Simulation summary

MgGe2O5 in No. 63 / r2SCAN (remark: doubtful) / hole mass (harmonic mean over directions) 2.133 m_e
MgCd4HgSe4S2 in No. 8 / PBEsol / hole mass (harmonic mean over directions) 0.214 m_e / energy of mixing from MgCd4HgSe6 and MgCd4HgS6 in the Cm structure 12.06 meV/atom
KAuCl4 in No. 140 / PW91 (remark: doubtful) / hole mass (harmonic mean over directions) 2.970 m_e
RbH2ZnOI3 in No. 9 / PBEsol / hole mass (harmonic mean over directions) 0.854 m_e
Bi4PO4Cl in No. 12 / PBE / hole mass (harmonic mean over directions) 0.573 m_e / shear modulus (Hill average) 31.93 GPa / Young's modulus (Hill average) 78.12 GPa
InGaAl2O6 in R3 / PBEsol (remark: doubtful) / hole mass (harmonic mean over directions) 1.905 m_e
1T-SnSe2 in No. 164, 2D form, number of layers: 4 / PBE+D3(BJ) / hole mass (harmonic mean over directions) 1.118 m_e
ordered Mg0.5Cd0.5SO4 in No. 38 / r2SCAN (remark: doubtful) / hole mass (harmonic mean over directions) 2.959 m_e
ordered ZnTe0.5Se0.5 in No. 26 / PBEsol / hole mass (harmonic mean over directions) 0.228 m_e / shear modulus (Hill average) 25.40 GPa / Young's modulus (Hill average) 66.30 GPa / highest zone-centre vibration of the computed cell 215.1 cm⁻¹ / Poisson's ratio (Hill average) 0.305 / longitudinal speed of sound in a polycrystal 4.029 km/s
HgSbSe3, 2D form / PBEsol / hole mass (harmonic mean over directions) 0.261 m_e
In4AlGaP4As2 in No. 21 / LDA / hole mass (harmonic mean over directions) 0.118 m_e / shear modulus (Hill average) 35.81 GPa / Young's modulus (Hill average) 92.17 GPa / highest zone-centre vibration of the computed cell 390.1 cm⁻¹
CsRb3WSeO6 in No. 143 / LDA (remark: doubtful) / hole mass (harmonic mean over directions) 1.714 m_e
TiAsCl in No. 156 / PBEsol / hole mass (harmonic mean over directions) 1.534 m_e
In2Ga3AlSb2As4 in No. 8 / r2SCAN (remark: doubtful: the gap is so narrow that the bands may be inverted) / hole mass (harmonic mean over directions) 0.081 m_e
ordered YIn0.5Ga1.5N3 in No. 157 / rev-vdW-DF2 (remark: doubtful) / hole mass (harmonic mean over directions) 4.308 m_e
As2Se3, 2D form / revTPSS / hole mass (harmonic mean over directions) 0.380 m_e